Calculated properties

Within r²SCAN, an In atom (neighbours O at 2.07, 2.07, 2.09, 2.21 and 2.41 Å; nearest metal Zn at 2.89 Å; 4.46 Å from the defect) at an O vacancy (charge +1; the missing O was bonded to 1 In and 3 Zn; nearest metals Zn at 1.6 Å, Zn at 1.9 Å, In at 2.5 Å, Zn at 3.2 Å and Zn at 3.5 Å) in amorphous InGaZnO_x (In/Ga/Zn molar ratio 2/1/2) (remark: not checked against measurements; a learned potential made the glass; this method's Ga and In couplings were 30 to 70% too small in two measured radicals; the isotropic part lacks core polarization; this form is never the stable one in HSE06) is found to have an isotropic ¹¹⁵In hyperfine coupling of 80.5 MHz, a principal ¹¹⁵In hyperfine value (smallest in size) of 79.3 MHz, a principal ¹¹⁵In hyperfine value (middle in size) of 79.4 MHz and a principal ¹¹⁵In hyperfine value (largest in size) of 82.6 MHz.

Within HSE, Ga replacing P in cubic InP [F-43m] (net spin 2 μB at charge +2 and 3 μB at charge +1) (remark: one charge is never the lowest (negative U); the same atoms are lower as another defect; the spin is unsure; from an extrapolated curve; such values missed their lab check) is found to have a relaxation energy (charge +2, from the geometry of charge +1) of 0.29 eV and a Huang Rhys factor (charge +2, from the geometry of charge +1) of 31.

The reaction PhPO3H2 → C6H6O3P* + H* (by O-H scission, opening one of the surface's Si-O bonds; PhPO3H2 = phenylphosphonic acid) on methyl-terminated amorphous SiO2 with residual OH (2.8 Si-CH3 and 1.4 OH per nm²), a model of SiOCH (1.45 nm² cell, gas at 10 Pa) was studied in transition-state theory on optB88-vdW//r²SCAN+rVV10 (remark: r2SCAN+rVV10 missed its lab check on sticking probabilities; a lower path may exist; one patch of a glass that a learned potential made; the product can fall back, so it assumes a further step that takes 1 s; the slab may have a lower form; with estimated vibrations), where its log10 of the net rate per site in s⁻¹, ignoring competing reactions (150 °C) equals -10.1, its log10 of the net rate per site in s⁻¹, ignoring competing reactions (250 °C) equals -8.6, its log10 of the net rate per site in s⁻¹, ignoring competing reactions (350 °C) equals -9.5 and its log10 of the net rate per site in s⁻¹, ignoring competing reactions (450 °C) equals -10.3.

Within r²SCAN, a Ga atom (bonded to 4 O; 3.57 Å from the defect) at an O vacancy (charge +2; the missing O was bonded to 1 In, 1 Ga and 1 Zn; nearest metals In at 2.2 Å, Zn at 2.7 Å, Ga at 2.8 Å, Zn at 3.0 Å and Zn at 3.2 Å) in low-density a-InGaZnO4 model with ρ = 5.24 g·cm⁻³ (remark: such values missed their lab check; a learned potential made the glass) is found to have a quadrupole coupling C_Q of ⁷¹Ga of -17.3 MHz and a field-gradient asymmetry η of 0.31.

P21/c monoclinic Hf0.5Zr0.5O2 with 6.25% Al and 3.12% Ce cation-site substitution and 1.56% compensating O-site vacancies (stress-free, one quasi-random Zr15Hf14Al2CeO63 cell) was studied in r²SCAN+rVV10, where its effective coordination number of Ce equals 6.6, its mean bond length of Ce equals 2.250 Å, its effective coordination number of O equals 3.3 and its mean bond length of O equals 2.118 Å.

a 6-atom Ru cluster on hydroxylated α-Al2O3(0001), with 15.3 bridging OH per nm² (lowest form found, unreacted with the surface) was studied in r²SCAN+rVV10 (remark: this method missed its lab check; rests on an intact structure that is metastable against reacting with the surface), where its binding energy per atom against isolated adatoms (positive if bound) equals 2.71 eV.

A C atom (in CH3O2S; bonded to 3 H and S) of reacted MeSO3H (split into CH3O2S (on W) and OH (on W)) on clean W(110) (coverage 0.88 per nm²) was studied in r²SCAN ΔSCF on r²SCAN+rVV10 geometries (remark: not checked against measurements; other products may be lower), where its core-level C 1s binding-energy shift (relative to C bonded to 3 H and S in gaseous MeSO3H, after adding the adsorbate-free surface's work function) equals -2.04 eV, its initial-state part of the C 1s shift (relative to C bonded to 3 H and S in gaseous MeSO3H, after adding the adsorbate-free surface's work function) equals 0.47 eV and its final-state (screening) part of the C 1s shift (relative to C bonded to 3 H and S in gaseous MeSO3H, after adding the adsorbate-free surface's work function) equals -2.51 eV.

Within PBEsol + Landauer transport, the fcc Rh(111) / 2 atomic planes of bcc Mo(110) / fcc Rh(111) junction (listed from the bottom up, matched at 6:5:6 surface cells, strained by up to 3%, each crystal's close-packed rows turned from the last one's by 19° then 19°, the two leads twinned) (remark: the same calculation in r2SCAN missed its lab check on sharp joins of pure metals; an idealized interface) is found to have a specific resistance of 1.04 fΩ m², a mean electron reflection probability of 69.8 % and a Landauer conductance per area of 0.6713 ×10¹⁵ S/m².

Al on Si's site in RhSi [Pnma] was studied in r²SCAN (remark: not checked against measurements), where its formation energy relative to that of Al's most stable site (extreme Rh-rich limit, where a native defect costs no energy) equals 0.00 eV, its formation energy relative to that of Al's most stable site (extreme Si-rich limit, where a native defect costs no energy) equals 1.31 eV and its formation energy relative to that of Al's most stable site (chemical potentials midway between their two extremes) equals 0.00 eV.

Within r²SCAN-D4//ωB97X-D3(BJ), the dissociative attachment of a free electron to CF3COF (gas phase, products CF2CFO⁻ and F) (parent molecule: trifluoroacetyl fluoride) (remark: not checked against measurements) is found to have a thermochemical threshold energy at 0 K of 2.83 eV.

Within PBE0-D3(BJ)/SMD//B3LYP-D4, the wet chemical oxidation of the Si-Si bond of Si(SiH3)(OH)2-SiH3 (Si cluster model) with aqueous H2O2 (3 further explicit waters, etchant at 1 mol/L, an alternative to the lowest path found, multistep oxidation) (remark: this method missed its lab check) is found to have a Gibbs energy barrier at 25 °C (largest rise from the reactants or any minimum reached first) of 83.8 kJ/mol.

Within HSE06 (partly with r²SCAN force constants) + T-matrix and Boltzmann transport, vanadium replacing Ga in cubic GaAs (neutral, 2 unpaired electrons, 1e20 defects/cm³) (remark: the same calculation in r2SCAN missed its lab check; leaves out scattering by the defect's spin or reorientation; from a small supercell, whose images affect the defect strongly) is found to have a lattice thermal conductivity at 300 K (free paths limited by boundaries to 20 nm) of 6.78 W/(m K), a lattice thermal conductivity at 300 K (free paths limited by boundaries to 100 nm) of 14.5 W/(m K) and a lattice thermal conductivity at 300 K (free paths limited by boundaries to 1000 nm) of 26.0 W/(m K).